First-principles data

crystal  space group  case  theory  remark  result
Rb2CdFCl3  Immm, orthorhombic  Na_Rb defect, 1 out of 10  DD-RSH-CAM  -  calculated largest gap near E_F 7.360 eV; calculated gap between the highest occupied and lowest unoccupied levels 7.360 eV
RhPt2Bi4  C2/m, monoclinic  (001) surface, film thickness 18.2 Å  DFT-r2SCAN  -  D(E) averaged from about 0.2 eV below to about 0.2 eV above E_F 0.496 states/eV per atom
IrPd7  Fm-3m  neutral Pd vacancy (next to 2 Ir and 10 Pd), 32-atom cell  DFT-HSE06  -  D(E) averaged from about 0.4 eV below to about 0.4 eV above E_F 1.066 states/eV per atom
SrMnRhGe2  -  (100) surface slab, thickness ≈ 8 Å, Cu substituted for the outermost Mn  DFT-r2SCAN  -  magnetic moment 0.35 μ_B/atom
CoIn2  Fddd  (100) surface, 7.7 Å film  HISS  doubtful  DOS spin polarization near E_F 8.42 %
CsTl2NbTe4  I-42m, tetragonal  (100) surface, film thickness 12.3 Å  DFT-HSE06  -  electron affinity χ 3.73 eV
Sr5AgO6  C2/m  neutral Sr interstitial, 36-atom cell, from the pure elements  GAM  doubtful: it includes the strain energy of another functional's geometry  formation energy E_f -1.04 eV
LiTlSe2  I-42d  (110) surface, 10.5 Å film  vdW-DF3-opt1  -  IP 6.10 eV
scheelite-type YVO4  -  v_Y (q = 0) defect, 24-site supercell  DFT-r2SCAN  -  cell spin magnetic moment 3 Bohr magnetons; maximum local spin moment 0.433 Bohr magnetons
Ti4N4SO  Cm, monoclinic  -  DFT-PBEsol  doubtful  direction-averaged hole mass m_h (harmonic mean) 3.291 mₑ
Sc5GeS4  -  (110) surface slab, ≈12-Å-thick layer, film plane {210} in the underlying cubic frame, outermost Sc exchanged for Lu  mBEEF  -  E_vac − E_F 2.46 eV
Pt2GeSi  Pmc21, orthorhombic  V_Si (q = 0) defect (site 1 of 2), 32-site supercell  DFT-r2SCAN  -  D(E) averaged from about 0.4 eV below to about 0.4 eV above E_F 0.241 states/eV per atom
Mn2GeBr6  C2/m, monoclinic  atomically thin sheet, 1L  HISS  -  magnetic moment 1.11 μ_B/atom
B6P2AsSb3  P3m1, trigonal  V_B (q = 0) defect (next to 3 As and 1 Sb), 48-site supercell  optB86b-vdW  doubtful  cell spin magnetic moment 0.123 Bohr magnetons; maximum local spin moment 0.010 Bohr magnetons
Ir2PtNiAl4  P4mm, tetragonal  -  BLYP  -  D(E) averaged from about 0.2 eV below to about 0.2 eV above E_F 0.258 states/eV per atom
BaMgPt2Al  I-4m2, tetragonal  (100) surface, film thickness 6.4 Å  r2SCAN+SOC  -  D(E) averaged from about 0.2 eV below to about 0.2 eV above E_F 0.430 states/eV per atom